DFT results

formula, space group, system, method, calculated band gap [eV]
Y5CoHg4, #123, at 2 gigapascals, HSE03, 0.00
Cs2LiRhF6, #164, [11-20] axis strained uniaxially by +2%, DD-r²SCANH, 7.84